First-principles data

RPBE//rev-vdW-DF2 predicts that Al(CH3)F2 on Al-terminated Ni2Al3(10-11) (remark: the same calculation in rev-vdW-DF2 missed its lab check on binding energies) has a G_ads (harmonic), 10 Pa, 200 °C of -0.42 eV, a G_ads (harmonic), 10 Pa, 300 °C of -0.16 eV and a G_ads (harmonic), 10 Pa, 400 °C of 0.11 eV.
r²SCAN+rVV10 predicts that a single Co adatom on Mo(110) with Bi in a quarter of its top layer (remark: this method missed its lab check on metal adatoms; a lower site may have been missed; the adatom is metastable, as it's lower once it enters or rearranges the surface; functionals disagree on its spin; the added element's arrangement is assumed) has an Ead, free-atom reference (negative for exothermic adsorption) of -3.457 eV.
G0W0@ωB97X-D3(BJ)//ωB97X-D3(BJ) predicts that gaseous CHI3 (name: triiodomethane) (remark: not checked against measurements) has an ionisation energy of occupied level 8, counted from the highest, degenerate levels grouped of 21.6 eV and an ionisation energy of occupied level 9, counted from the highest, degenerate levels grouped of 24.9 eV.
r²SCAN with half a core hole gives an O atom (neighbours Ga at 1.84 Å (which has 4 O), Ga at 1.87 Å (4 O), In at 2.17 Å (5 O); 2.86 Å from the defect) at an O vacancy (charge +2; the missing O was bonded to 2 Ga and 1 Zn; nearest metals Zn at 2.2 Å, In at 2.5 Å, Ga at 2.7 Å, Ga at 3.0 Å and Zn at 3.2 Å) in amorphous In-Ga-Zn oxide (In:Ga:Zn = 2:3:1) (1 eV broadening, energy scale calibrated to ZnO's measured peak) (remark: not checked against measurements; a learned potential made the glass) a peak absorption cross section at the oxygen K edge (1st peak out of 2) of 1.43 Mb and a maximum cross-section σ_max of O K-edge absorption peak 2 of 2 of 0.51 Mb.
r²SCAN+rVV10 predicts that (001)-oriented tetragonal P4mm BaTiO3 sandwiched between SrO-terminated SrRuO3(001) (bottom) and Pt(001) (top), with the electrodes shorted (17 cation planes thick, ending in TiO2, cubic perovskite SrRuO3 and fcc Pt strained to fit the film, abrupt single-domain model, polarized away from the top interface) (remark: not checked against measurements; sensitive to spin; a band edge is near the Fermi level in r2SCAN+rVV10, so carriers may spill into the film) has a through-thickness electric field in the film (positive along P, negative against it) of -0.6 MV/cm.
HSE06 on r²SCAN+rVV10 geometries predicts that AlN with dual cation substitution by Ga (4.17%) and La (4.17%) in the layered-hexagonal (h-BN-type) phase, layers held planar (stress-free, one quasi-random Al44Ga2La2N48 cell) (remark: not checked against measurements) has an energy referenced to the wurtzite polymorph of 271.4 meV per formula unit.
HISS gives V_In near the interface of Al2O3 with cation-terminated In0.5Ga0.5As(001) (0.3 Å into the In0.5Ga0.5As from interface 2, the lower cation-terminated (001) face of In0.5Ga0.5As against Al2O3, at a site bonded to 2 As + 3 O) (remark: one site in one model; one charge is only metastable; includes a wider rearrangement of the stack; not converged with the cell's size; the same calculation in HSE06 missed its lab check) an Et − Ev (-1/-2), In0.5Ga0.5As of 1.67 eV and an Et − Ev (-1/-3), In0.5Ga0.5As of 1.33 eV.
DFT-PBEsol predicts that the band of the symmetric Si-H stretch of SiH2 bonded to two Ge (one mode per cell) at the reacting site before the step SiH2* → SiH* + H* (bridging neighbouring atoms of two dimers in one row (Ge and Ge)) on otherwise clean Si(001)-2×1, with its top layer of Ge (2.4 nm² cell) has a harm. freq. of 2063 cm⁻¹.
DFT-r2SCAN predicts that an In atom (bonded to 5 O; to 6 O without the defect; 3.45 Å from the defect) at interstitial H (charge -1; as a hydroxyl; nearest metals Zn at 2.5 Å, In at 2.8 Å, In at 3.0 Å, In at 3.1 Å and Zn at 3.2 Å) in amorphous In-Ga-Zn oxide (In:Ga:Zn = 2:1:2) (remark: such values missed their lab check, which had only other elements; a learned potential made the glass; metals trap two of the electrons, and in HSE06 such forms are almost never as stable as charge +1) has a ¹¹⁵In quadrupolar coupling constant C_Q of 164 MHz and a ηQ of 0.59.
RPBE//rev-vdW-DF2 predicts that *HCOOH → *CHOH + *O on Ru(0001) predosed with chlorine to 5.9 atoms nm⁻² (1.02 nm² cell) has a reaction barrier measured from the adsorbed reactant of 1.39 eV and a coverage-induced shift of the transition-state energy from its clean-surface value, both relative to the gas phase of 0.62 eV.
PBE0-D3(BJ)/SMD//B3LYP-D4 predicts that the aqueous-phase reaction of HF plus H3O⁺ with the germanium silicate model cluster GeF3–OSi(OH)3 that breaks the Ge–O bond (3 further explicit waters, etchant at 1 mol/L, its parts already together, associative path) (remark: this method missed its lab check) has a Gibbs free energy of the fourth intermediate (adduct) relative to the separated reactants at 25 °C of -1.1 kJ/mol, a G_rel of the 5th TS (Ge-O bond scission, T = 25 °C, referenced to separated reactants) of 17.0 kJ/mol and a free energy of the product complex with respect to the isolated reactants at 25 °C of -2.8 kJ/mol.
r²SCAN on r²SCAN+rVV10 geometries gives a C atom (in C5H13InNO; bonded to 2 H, C and In) of the adsorbed product of the step O-InMe(dmp)* + H2O → O-In(OH)(dmp)* + CH4 (earlier: InMe2(dmp) binds at O-H and loses Me as CH4; dmp = 3-dimethylaminopropyl) on hydroxyl-terminated wurtzite ZnO(0001) with bridging OH at a surface density of 5.6 nm⁻² (coverage 0.92 per nm²) (remark: the slab has an unscreened polarization field; the product may have lower forms) a Bader charge on C in the ground state of -0.28 e, a Bader charge on core-ionised C, counting the hole's positive charge of -1.15 e and a number of electrons gained by the adsorbate on core-hole formation from Bader analysis, which overestimates the charge transfer of 0.24.
DFT-r2SCAN predicts that an O atom (bonded to 1 In and 2 Ga; 3.40 Å from the defect) at an O vacancy holding one H (charge +1; as H on metal; the missing O was bonded to 2 Ga and 1 Zn; nearest metals Zn at 1.6 Å, Ga at 1.7 Å, Ga at 3.1 Å, Ga at 3.1 Å and Ga at 3.3 Å) in a-In–Ga–Zn–O with cation ratio In:Ga:Zn = 1:4:1 (remark: such values missed their lab check; a learned potential made the glass) has a ¹⁷O quadrupole coupling C_Q (eQV_zz/h) of 3.64 MHz and a ηQ of 0.69.
HSE06//r²SCAN+rVV10 predicts that the reaction 1/2 H2(g) → H(surface) on Ge(111), with one H on each top Ge atom, after adsorbing 6.4 H per nm² (1.25 nm² cell) (remark: r2SCAN+rVV10 missed its lab check on metals; a rebuilt layer, which a real surface needn't reach) has an average ΔE of reaction over the coverage range from zero to the present coverage of 0.20 eV and a coverage-averaged reaction energy, 4.8 nm⁻² → this coverage of 0.15 eV.
TASK predicts that N on O's site near the interface of amorphous Al2O3 on amorphous InGa3Zn2O8 (1.1 Å into the amorphous InGa3Zn2O8 from interface 1, at a site bonded to 2 Ga + 1 In) (remark: one site in one model; the glass itself may hold the carrier; includes a wider rearrangement of the stack; not converged with the cell's size; an unsure charge correction; its depth differs with its charge; the same calculation in HSE06 missed its lab check) has a (+5/+4) charge transition level above the VBM of amorphous InGa3Zn2O8 of 0.53 eV and a (+4/+3) charge transition level above the VBM of amorphous InGa3Zn2O8 of 0.70 eV.
binary-encounter-Bethe (BEB) theory on G0W0 levels//ωB97X-D3(BJ) gives gaseous Si(allyl)(OMe)3 (name: (allyl)trimethoxysilane) (remark: not checked against measurements) a σ_ion (total, electron impact, 70 eV) of 24.9 Å², a σ_ion (total, electron impact, 100 eV) of 24.6 Å², a σ_ion (total, electron impact, 200 eV) of 19.9 Å², a σ_ion (total, electron impact, 500 eV) of 11.8 Å² and a σ_ion (total, electron impact, 1000 eV) of 7.21 Å².
transition-state theory on r²SCAN+rVV10 gives one N2 molecule in amorphous Zr2Al2O7 (at one cell's bottleneck, in a ring of 3 Al, 2 Zr and 5 O atoms, centred 1.45 Å from the nearest atom of the undisturbed glass, closest contact N to O 2.20 Å) (remark: not checked against measurements; a learned potential made the glass; bonds of the glass change; for the intact gas, which may also react with the glass; a lower path may be missing; uncertain by an order of magnitude or more; a real film may be far more permeable) a decadic logarithm of the gas permeability coefficient in mol·m⁻¹·s⁻¹·Pa⁻¹ for that cell at infinite dilution and 25 °C of -100.9, a decadic logarithm of the gas permeability coefficient in mol·m⁻¹·s⁻¹·Pa⁻¹ for that cell at infinite dilution and 200 °C of -69.4 and a decadic logarithm of the gas permeability coefficient in mol·m⁻¹·s⁻¹·Pa⁻¹ for that cell at infinite dilution and 400 °C of -53.5.
DFT-HSE06 predicts that O-vacancy defect near the interface of an amorphous La2O3 film on amorphous SiO2 (0.5 Å into the amorphous La2O3 from interface 1, at a site bonded to 2 La + 1 Si) (remark: one site in one model; this method missed its lab check) has an A_iso(29Si) of the atom with the highest spin population, q = +1 of -587.1 MHz.
DFT-HSE06 gives near-interface H interstitial in HfSiO4/Si(001) (7.9 Å into the Si from interface 2, the lower (001) face of Si against HfSiO4, bonded to 2 Si at charge +1, bonded to 1 Si at charge -1) (remark: one site in one model; this method missed its lab check; includes rebonding) a ΔQ between the relaxed geometries of charge states +1 and -1 of 5.1 amu^½ Å.
ωB97M-V/SMD//B3LYP-D4 gives Si–Ge bond cleavage in Si(GeH3)(OH)F-GeH3 (a cluster model of SiGe) by HF in aqueous solution (3 further explicit waters, etchant at 1 mol/L, associative path) (remark: this method missed its lab check; in ωB97M-V/SMD it lies below a neighboring minimum, so is no barrier from that side) a ΔG(TS3, 2 H transfers) vs. separated reactants at 25 °C of 38.7 kJ/mol.
DFT-PBEsol predicts that a 5-atom Au cluster on the bare RuAl(110) surface (lowest form found, unreacted with the surface) (remark: the same calculation in r2SCAN+rVV10 missed its lab check; a larger cell may hold a lower, longer shape) has a dissociation energy for loss of one atom as an isolated adatom of 0.29 eV.
DFT-r2SCAN gives a complex of substitutional aluminum on the lanthanum site and substitutional nitrogen on the oxygen site in hexagonal La2O3 (charge +4, at a 4-fold site of O, C1 symmetry, local vibrational mode: the 4th highest of 6) (remark: its lab check passed, but had no case like this) a harm. freq. of 705 cm⁻¹.
HSE06 ΔSCF on r²SCAN+rVV10 geometries gives a surface N atom (bonded to 2 H, and to O of the adsorbate; accepting an H bond from N, donating an H bond to N; 0.5 Å above the adsorbate-free surface's top heavy atom) beside reacted atomic O (turned into H2NO (with NH2 from the slab, on Ga)) on GaN(10-10) surface with every topmost Ga capped by one NH2 and every topmost N by one H (coverage 1.01 per nm²) (remark: its lab check passed, but had no case like this; other products may be lower) a N 1s core-level binding energy (CLBE, from the surface's pre-adsorption vacuum level, aligned to one measured peak) of 404.32 eV and a ΔBE(N 1s) vs. the substrate peak of 3.13 eV.
DFT-PBEsol gives a cluster of 5 bismuth atoms on the otherwise adsorbate-free (110) face of rutile TiO2 (unreacted with the surface) (remark: the same calculation in r2SCAN+rVV10 missed its lab check; depends on the slab's thickness) a heaped or upright minus flat-lying energy difference of -1.28 eV.